First-principles data

splitting of chemisorbed CH₃ into adsorbed CH₂ and a hydrogen adatom on Si-terminated NiSi₂(111) | optB88-vdW//rev-vdW-DF2 (remark: the same calculation in rev-vdW-DF2 missed its lab check) | forward barrier Ea,fwd, referenced to the adsorbed reactant 1.93 eV
splitting of chemisorbed CH₃NH into adsorbed CH₂NH and a hydrogen adatom on Al-terminated Al₃Ta(110) | RPBE//rev-vdW-DF2 | forward barrier Ea,fwd, referenced to the adsorbed reactant 2.12 eV
ZnCl* → Zn* + Cl* on Ru(0001) | RPBE//rev-vdW-DF2 | forward barrier Ea,fwd, referenced to the adsorbed reactant 0.35 eV
the reaction AlH(CH3)2* → AlH(CH3)* + CH3* on Al-terminated γ-TiAl(110) | RPBE//rev-vdW-DF2 (remark: only an estimate, as no saddle converged) | forward barrier Ea,fwd, referenced to the adsorbed reactant 0.26 eV | ETS relative to the gas-phase reactant -0.58 eV
dissociation of adsorbed CH₃C(CH)OH into adsorbed CH₂C(CH)OH and H on Rh(111) | r²SCAN+rVV10//rev-vdW-DF2 (remark: the same calculation in rev-vdW-DF2 missed its lab check; the slab's lower magnetic state isn't used) | forward barrier Ea,fwd, referenced to the adsorbed reactant 0.62 eV
splitting of Al(CH₃)ClI* into AlClI* + CH₃* on the mixed aluminum/scandium-terminated Al₃Sc(111) surface | optB88-vdW//rev-vdW-DF2 (remark: the same calculation in rev-vdW-DF2 missed its lab check) | forward barrier Ea,fwd, referenced to the adsorbed reactant 1.04 eV | ETS relative to the gas-phase reactant -1.07 eV
surface dissociation step AlH₂* + * → AlH* + H* on Al/Ni-terminated NiAl(110) | rev-vdW-DF2 (remark: this method missed its lab check) | forward barrier Ea,fwd, referenced to the adsorbed reactant 0.10 eV
surface reaction HCl* → Cl* + H* on the Si-terminated MnP-type RhSi(011) surface (axes b < a < c) | rev-vdW-DF2 (remark: this method missed its lab check) | forward barrier Ea,fwd, referenced to the adsorbed reactant 0.09 eV | ETS relative to the gas-phase reactant -0.25 eV
splitting of COOH* into co-products CO* and OH* on the (111) face of iridium | rev-vdW-DF2 (remark: this method missed its lab check) | forward barrier Ea,fwd, referenced to the adsorbed reactant 0.46 eV
the reaction Ta(NH3)Cp(CO)2* → TaCp(CO)2* + NH3* on N-terminated ε-TaN(10-11) | rev-vdW-DF2 (remark: this method missed its lab check; a bond is so stretched that an adsorbate may be little more than its pieces; a pose with a barely broken bond is lower; the barrier may be far too high, as the path may not begin at the reactant's lowest pose; only an estimate, as no saddle converged) | forward barrier Ea,fwd, referenced to the adsorbed reactant 0.26 eV
surface reaction CH₃CCH_ads → CH₃C_ads + CH_ads on Al₃Ti(110), Al termination | r²SCAN+rVV10//rev-vdW-DF2 (remark: the same calculation in rev-vdW-DF2 missed its lab check) | forward barrier Ea,fwd, referenced to the adsorbed reactant 1.02 eV | ETS relative to the gas-phase reactant -1.15 eV
Mo(NH₂)I* → MoI* + NH₂* on the Mo/N-terminated β-Mo₂N(001) surface | RPBE//rev-vdW-DF2 (remark: the program warned about an electronic state) | forward barrier Ea,fwd, referenced to the adsorbed reactant 1.19 eV